r2SCAN gives Co$_3$MnTa$_2$ (space group R$\bar{3}$m, rhombohedral) a ρλ product along the least favorable axis of 16.6 ×10⁻¹⁶ Ω m² and a degree of transport spin polarisation of -5 %.
r2SCAN gives Ga$_8$Zn$_2$Au (space group C2/m, monoclinic) a ratio of absorption cross-section to particle volume for a small sphere suspended in water at wavelengths of 400 to 700 nm of 7.0 μm²/μm³ and a ratio of absorption cross-section to particle volume for a small sphere suspended in water at wavelengths of 700 to 1350 nm of 2.4 μm²/μm³.